DFT results

Within PBEsol+DMFT, Cu4NiRh (P4/mmm, #123) is found to have a highest long-lived on-site d-electron moment in the paramagnetic (PM) phase of 0.236 Bohr magnetons, a max. instantaneous d moment of 1.182 Bohr magnetons and a quasiparticle mass enhancement of 1.396.
NiFeAs (P-62m, #189) was studied in PBEsol+DMFT (remark: not the ground state), where its highest long-lived on-site d-electron moment in the paramagnetic (PM) phase equals 1.332 Bohr magnetons and its max. instantaneous d moment equals 2.104 Bohr magnetons.
Zn substituting for Ir in Mn2IrCo2PtAl2 (P-4m2) (1 in 4) was studied in PBEsol+DMFT, where its highest long-lived on-site d-electron moment in the paramagnetic (PM) phase equals 3.546 Bohr magnetons and its max. instantaneous d moment equals 3.707 Bohr magnetons.
Within PBEsol+DMFT, AlRhIrMg (F-43m, #216) is found to have a highest long-lived on-site d-electron moment in the paramagnetic (PM) phase of 0.031 Bohr magnetons, a max. instantaneous d moment of 1.076 Bohr magnetons and a quasiparticle mass enhancement of 1.039.
The (101) surface of Sn4AgPd (P4/mmm, #123) (t_film = 11.4 Å) was studied in PBEsol+DMFT, where its highest long-lived on-site d-electron moment in the paramagnetic (PM) phase equals 0.006 Bohr magnetons, its max. instantaneous d moment equals 0.705 Bohr magnetons and its quasiparticle mass enhancement equals 1.003.
A phosphorus-for-carbon substitution (next to 3 V and 3 Zr) in In2VZr3C2 (P3m1, #156) (substituted fraction x = 1/8) was studied in PBEsol+DMFT, where its highest long-lived on-site d-electron moment in the paramagnetic (PM) phase equals 0.856 Bohr magnetons and its max. instantaneous d moment equals 2.043 Bohr magnetons.
Within PBEsol+DMFT, a molybdenum-for-niobium substitution in RhFe4Nb (F-43m, #216) (substituted fraction x = 1/4) is found to have a highest long-lived on-site d-electron moment in the paramagnetic (PM) phase of 1.162 Bohr magnetons and a max. instantaneous d moment of 2.072 Bohr magnetons.
Within PBEsol+DMFT, Pd3Co4Fe (Pm, #6) is found to have a highest long-lived on-site d-electron moment in the paramagnetic (PM) phase of 2.725 Bohr magnetons and a max. instantaneous d moment of 2.891 Bohr magnetons.
Within PBEsol+DMFT, Ru5WSc4 (P4/mmm, #123) is found to have a highest long-lived on-site d-electron moment in the paramagnetic (PM) phase of 0.064 Bohr magnetons and a max. instantaneous d moment of 1.501 Bohr magnetons.
Within PBEsol+DMFT, a manganese-for-iron substitution in FeSr2AsO6 (I4/m, #87) (substituted fraction x = 1/4) (remark: not the ground state) is found to have a highest long-lived on-site d-electron moment in the paramagnetic (PM) phase of 4.655 Bohr magnetons and a max. instantaneous d moment of 4.689 Bohr magnetons.
Within PBEsol+DMFT, a phosphorus-for-boron substitution in AlB2-type chromium diboride (dopant: P, 12.5%) is found to have a highest long-lived on-site d-electron moment in the paramagnetic (PM) phase of 1.670 Bohr magnetons and a max. instantaneous d moment of 2.471 Bohr magnetons.
A film, in (110) orientation, of GaCoGe (thickness t ≈ 10 Å (ordered-cell indices), Ni substitution at the outermost Co sites) was studied in PBEsol+DMFT, where its highest long-lived on-site d-electron moment in the paramagnetic (PM) phase equals 0.142 Bohr magnetons, its max. instantaneous d moment equals 1.355 Bohr magnetons and its quasiparticle mass enhancement equals 1.214.
Within PBEsol+DMFT, the (110) surface of WPd3Cu2 (P4/mmm) (3.9 Å film) is found to have a highest long-lived on-site d-electron moment in the paramagnetic (PM) phase of 0.017 Bohr magnetons, a max. instantaneous d moment of 0.715 Bohr magnetons and a quasiparticle mass enhancement of 1.012.
Pt substituting for Fe (site 2 of 4) in Sc3Fe8Ga (R3m) (12.5% Pt) was studied in PBEsol+DMFT, where its highest long-lived on-site d-electron moment in the paramagnetic (PM) phase equals 1.167 Bohr magnetons and its max. instantaneous d moment equals 2.076 Bohr magnetons.
Within PBEsol+DMFT, a neutral missing chromium atom in GaCr2V2Se8 (Imm2, #44) (supercell of 26 atoms) is found to have a highest long-lived on-site d-electron moment in the paramagnetic (PM) phase of 3.179 Bohr magnetons and a max. instantaneous d moment of 3.415 Bohr magnetons.
Within PBEsol+DMFT, a film, in (010) orientation, of Cu2Ag2TeO6 (thickness t ≈ 9 Å (ordered-cell indices), Co substitution at the outermost Cu sites) is found to have a highest long-lived on-site d-electron moment in the paramagnetic (PM) phase of 2.861 Bohr magnetons and a max. instantaneous d moment of 2.890 Bohr magnetons.